Simulation summary

intermetallic Sr4ZnIn in P4/mmm by r²SCAN -> electronic density of states near the Fermi level (within about 0.2 eV) 0.766 states/eV per atom
vanadium tin germanide V6SnGe in Pm-3 by r²SCAN -> volume per atom 14.2 Å³ per atom
ScAlN2 in P4/nmm, at 3 GPa by M08-HX -> computed E_gap 3.95 eV
LuIr2B2N in I4/mmm by r²SCAN-L -> volume per atom 12.3 Å³ per atom
intermetallic TiAgAl6 in P4/mmm by LDA -> computed E_gap 0.00 eV
Ba2AsI in R-3m by HSE -> computed lowest direct bandgap 1.900 eV, hole conductivity effective mass (directional harmonic mean) 1.345 m0
β-lead monoxide, +1% isotropic strain within the (100) plane by rVV10 -> strain energy 1.102 meV/atom, avg. in-plane stress (+ = tension) 0.857 GPa
alpha-AgGaO2 in R-3m, -3% biaxial strain in the (0001) plane, other dimensions held by LAK -> strain energy 26.59 meV/atom, avg. in-plane stress (+ = tension) -11.58 GPa
intermetallic Ni2CuGa3 in P-3m1, with the lattice vectors of Ni2CuAl3 by r²SCAN -> average nearest-neighbor distance ⟨d_NN⟩ 2.489 Å, average first-shell bond length around the Ga site 2.635 Å
intermetallic Mg5TiAl2 in C222 by optB86b-vdW -> E_form 0.03 eV atom⁻¹
Tl2SnTe in I-42d by GGA-PBEsol (remark: without LO-TO splitting) -> highest-frequency Γ mode without LO–TO splitting 156 1/cm
molybdenum ruthenium iridium oxide MoRuIrO6 in P3m1, -0.5% isotropic strain within the (0001) plane by mBEEF -> electronic density of states near the Fermi level (within about 0.2 eV) 0.258 states/eV per atom, spin polarisation near the Fermi level 7.70 %, largest local spin magnetic moment μ_spin 1.790 μ_B, strain energy 1.007 meV/atom, avg. in-plane stress (+ = tension) -2.716 GPa
potassium yttrium bismuth sulfide K2YBiS4 in P2/m, ε_[100] = +1.5%, uniaxial by HISS+SOC -> computed E_gap 2.52 eV
BaIn2O2 in I41/amd by MACE-MPA-0 (machine-learned potential) -> E_form -1.22 eV atom⁻¹
FeB (iron monoboride) in Cmcm, +1.2% isotropic strain within the (001) plane by GGA-PBEsol -> magnetic moment 0.61 μB/atom; vs experiment: unstrained FeB (FeB type, Pnma): saturation moment per atom = 0.56 μB (bulk magnetic measurements)
HfSiO4 (hafnium orthosilicate) in P-42_1m by evGW@r²SCAN -> computed E_gap 5.81 eV; vs experiment: HfSiO4 (amorphous): band gap = 6.0 eV
SrYScTe4 in P2/m, +1.6% biaxial strain in the (001) plane by GW (G₀W₀@r²SCAN) -> computed lowest direct bandgap 1.832 eV
BaSc2Mg in Fm-3m by LDA+SOC -> volume per atom 26.5 Å³ per atom
intermetallic Sc2Fe3Ir in R-3m by SevenNet-l3i5 (machine-learned potential) -> volume per atom 14.7 Å³ per atom
Al4PSb3 in P-4m2 by r²SCAN+D3(BJ)-ATM -> E_form -0.31 eV atom⁻¹
intermetallic WCoPt in Imm2, ε_[010] = +1%, uniaxial by r²SCAN -> a 2.694 Å, b lattice parameter 3.740 Å, c lattice constant 8.141 Å, calculated density 17.73 g cm⁻³, average nearest-neighbor distance ⟨d_NN⟩ 2.618 Å, distance from platinum to the closest atom in its first coordination shell 2.628 Å
indium aluminum phosphide InAl2P3 in Imm2, 3 GPa by r²SCAN (remark: without LO-TO splitting) -> highest-frequency Γ mode without LO–TO splitting 465 1/cm
lithium lutetium sulfide LiLuS2 in I4_1/amd by GGA-PBEsol -> Θ_D (elastic) 352.4 K
Zn5S3Te2 in Imm2 by GGA-PBEsol -> lowest q = 0 optical phonon frequency ν_opt (minus sign if imaginary) 47.45 1/cm
CaRh3SiGe in P-6m2 by AM05 -> volume per atom 16.4 Å³ per atom
Cu2CdSiS2Se2 in Fmm2, 1 GPa by r²SCAN (remark: without LO-TO splitting) -> highest-frequency Γ mode without LO–TO splitting 471 1/cm
MgZn4Te4S in I-4 by HSE -> calculated density 4.952 g cm⁻³, average nearest-neighbor distance ⟨d_NN⟩ 2.536 Å, a 9.573 Å, c lattice constant 6.062 Å, Mg-site bond length averaged over the 4 nearest neighbours 2.761 Å
Au2CuSb2Sn in R3m by PET-MAD-S 1.6 (machine-learned potential) (remark: without LO-TO splitting) -> highest-frequency Γ mode without LO–TO splitting 163 1/cm
nickel germanide Ni7Ge in Fm-3m, +3.6% isotropic strain within the (001) plane by MS1 -> magnetic moment 0.49 μB/atom
cesium sodium mercury fluoride CsNaHgF6 in P3m1 by r²SCAN -> calculated density 4.564 g cm⁻³, average nearest-neighbor distance ⟨d_NN⟩ 2.205 Å, a 5.992 Å
barium gold oxide BaAu2O4 in I4_1/a, ε_[001] = +1.2%, uniaxial by BEEF-vdW -> computed lowest direct bandgap 1.403 eV
intermetallic LaZn2Al2 in P4/mmm, with the lattice vectors of SrZn2Al2 by HSE -> lowest q = 0 optical phonon frequency ν_opt (minus sign if imaginary) 111.8 1/cm